{"compound": "the gas-phase ion-pair formation e⁻ + Fe(CO) → Fe⁻ + CO⁺ + e⁻", "method": "r²SCAN-D4//ωB97X-D3(BJ)", "remark": "not checked against measurements; a ground state's spin is unsure; the neutral has a lower form", "thermochemical threshold at 0 K [eV]": 14.53}
{"compound": "Ru(dmbd)(CO) adsorbed on Ru(10-15)", "system": "dmbd: 2,3-dimethylbutadiene", "method": "optB88-vdW//rev-vdW-DF2", "remark": "the same calculation in rev-vdW-DF2 missed its lab check", "formation energy referenced to solid Ru and gas-phase CH4, H2O and H2 [eV]": 3.94}
{"compound": "reduced-density amorphous InGaZnO4 (ρ = 5.24 g cm⁻³)", "system": "O atom (bonded to 2 In and 2 Zn; 3.94 Å from the defect) at an O vacancy holding one H (charge -1; as H on metal; the missing O was bonded to 2 In and 2 Zn; nearest metals Zn at 2.1 Å, In at 2.2 Å, In at 2.3 Å, Zn at 2.3 Å and Ga at 3.4 Å)", "method": "r2SCAN", "remark": "not checked against measurements; a learned potential made the glass; it may ionize in a larger cell; metals trap two of the electrons, and in HSE06 such forms are almost never as stable as charge +1; without the cell's charged background, about 0.2 eV higher per unit of positive charge; with the core hole its sign may differ", "initial-state O 1s core-level shift (CLS) from the mean O binding energy in the defect-free film [eV]": 0.37, "change in the atom's initial-state O 1s binding energy on introducing the defect [eV]": -0.11}
{"compound": "methylated amorphous SiO2 as a model for SiOCH, with 2.8 Si–CH3 nm⁻² and 1.4 OH nm⁻²", "system": "(dimethylamino)trimethylsilane adsorbed, 1.45 nm² cell", "method": "transition-state theory on ωB97M-V//r²SCAN+rVV10", "remark": "not checked against measurements; one patch of a glass that a learned potential made; the slab may have a lower form", "activation energy of non-dissociative desorption at 250 °C (Arrhenius) [eV]": 0.72, "log10 of the rate constant for non-dissociative desorption in s⁻¹ at 150 °C": 9.5, "log10 of the rate constant for non-dissociative desorption in s⁻¹ at 250 °C": 11.2, "log10 of the rate constant for non-dissociative desorption in s⁻¹ at 350 °C": 12.3, "log10 of the rate constant for non-dissociative desorption in s⁻¹ at 450 °C": 13.1}
{"compound": "the aqueous half-reaction [IrCl5(H2O)]⁻ + e⁻ ⇌ [IrCl5(H2O)]²⁻", "method": "r²SCAN-D4/SMD//B3LYP-D4 with no outer waters and a literature proton hydration energy", "remark": "the same calculation in ωB97M-V/SMD missed its lab check; the method's mean absolute error on like measurements is 0.26 V", "standard potential E° vs. SHE [V]": 0.54}
{"compound": "a-InGaZnO (In:Ga:Zn = 1:3:2)", "system": "In atom (bonded to 4 O and 1 H; to 5 O without the defect; 2.12 Å from the defect) at an O vacancy holding one H (charge +1; as H on metal; the missing O was bonded to 1 In, 1 Ga and 2 Zn; nearest metals Ga at 1.8 Å, Zn at 1.9 Å, In at 2.4 Å, Zn at 2.6 Å and Ga at 3.6 Å)", "method": "r2SCAN", "remark": "not checked against measurements; a learned potential made the glass; without the cell's charged background, about 0.2 eV higher per unit of positive charge; with the core hole its sign may differ", "initial-state In 1s core-level shift (CLS) from the mean In binding energy in the defect-free film [eV]": 0.37, "change in the atom's initial-state In 1s binding energy on introducing the defect [eV]": 0.19}
{"compound": "Rh", "space_group": "Fm-3m", "system": "substitutional Zn (Rh site) at the 1/2⟨110⟩ dislocation of edge character, Burgers vector 1/2⟨110⟩, line along ⟨112⟩, glide plane (111), one defect per 9.3 Å of line", "method": "PBEsol", "distance between Zn and its closest neighboring atom in the bulk [Å]": 2.68, "Löwdin charge of Zn in the bulk [e]": 1.01}
{"compound": "aqueous reaction Si(CH3)3(NHSi(OH)3) + H3PO4 → Si(CH3)3(NH2) + Si(OH)3(OP(O)(OH)2)", "system": "undissociated molecules at 1 mol/L in pure water, no explicit solvent", "method": "r²SCAN-D4/SMD//B3LYP-D4", "remark": "checked against only a few measurements", "Gibbs free energy change for the reaction at 25 °C [kJ mol⁻¹]": -29.9}
{"compound": "amorphous Al2O3 surface bearing 7.2 OH groups per nm²", "system": "H2 adsorbed on a full inhibitor layer of benzotriazole (bound by benzotriazole + OH* → C6H4N3* + H2O; 3.6 per nm²), 1.11 nm² cell", "method": "ωB97M-V//r²SCAN+rVV10", "remark": "r2SCAN+rVV10 missed its lab check on layers' densities and losses; includes a surface proton's move; one patch of a glass that a learned potential made; the slab has a lower form", "E_ads of the molecule (negative = bound) [eV]": -0.20}
{"compound": "wurtzite GaN", "space_group": "P63mc", "system": "Ce on Ga's site", "method": "HSE06", "remark": "not checked against measurements", "free-to-bound emission linewidth at 300 K (hole capture in charge state 0) [eV]": 0.58}
{"compound": "reaction Al(iPr-amd)Cl* → Al(iPr-amd)* + Cl* on Al/Ni-terminated NiAl(110)", "system": "iPr-amd: N,N'-diisopropylacetamidinate", "method": "RPBE//rev-vdW-DF2", "remark": "this method puts whole depositions too far uphill", "reaction energy relative to isolated adsorbed species, without coadsorbate interactions [eV]": 0.37}
{"compound": "gas-phase reaction HfI4 + C6H5OH → Hf(OC6H5)I3 + HI", "system": "second reactant: a molecular model of a phenolic hydroxyl; surface modeled: an oxidised carbon mask, or a resist", "method": "PW6B95-D3(BJ)//ωB97X-D3(BJ)", "remark": "not checked against measurements", "enthalpy barrier at 298 K with respect to the free reactants on the singlet potential energy surface [kJ mol⁻¹]": 13.9}